{"formula": "O vacancy near the o-HfO2(100)/a-SiO2 interface", "case": "5.7 Å from interface 2 on the orthorhombic HfO2 side, site coordinated by 3 Hf", "xc": "HISS", "remark": "one site in one model; a metastable level in HSE06; the same calculation in HSE06 missed its lab check", "(0/-1) charge transition level above the VBM of orthorhombic HfO2 [eV]": 6.14, "(-1/-2) charge transition level above the VBM of orthorhombic HfO2 [eV]": 6.08}
{"formula": "one Cs atom on free-standing monolayer 1H-WS2 with a vacancy of one W and all its six S neighbours", "case": "where it lands", "xc": "r²SCAN+rVV10", "remark": "this method missed its lab check", "magnitude of z relative to the sheet midplane [Å]": 2.97}
{"formula": "aqueous cleavage of the Ge-O bond of Ge(GeH3)3-OGeH3 (a cluster model of germanium's native oxide) by acid hydrolysis with H3O⁺", "case": "3 additional explicit water molecules, 1 M etchant, associative mechanism", "xc": "PBE0-D3(BJ)/SMD//B3LYP-D4", "remark": "this method missed its lab check", "Gibbs free energy of the reactant complex relative to the separated reactants at 25 °C [kJ/mol]": 10.9, "free energy ΔG of the reaction intermediate referenced to infinitely separated reactants (adduct, 25 °C) [kJ/mol]": 26.5, "free energy of the second transition state (Ge–O bond breaking and hydrogen transfer) with respect to the isolated reactants at 25 °C [kJ/mol]": 23.4, "product-complex free energy at 25 °C, referenced to the free reactants [kJ/mol]": 14.5}
{"formula": "low-density amorphous InGaZnO4 (5.24 g/cm³)", "case": "Zn atom (bonded to 4 O; 2.96 Å from the defect) at an O vacancy holding one H (charge -1; as H on metal; the missing O was bonded to 1 In, 1 Ga and 1 Zn; nearest metals Ga at 1.5 Å, Zn at 1.7 Å, In at 2.3 Å, Zn at 3.0 Å and Zn at 3.3 Å)", "xc": "LAK on r²SCAN geometries", "remark": "such values missed their lab check; a learned potential made the glass; it may ionize in a larger cell; metals trap two of the electrons, and in HSE06 such forms are almost never as stable as charge +1", "electric quadrupole interaction constant C_Q(⁶⁷Zn) [MHz]": -16.0}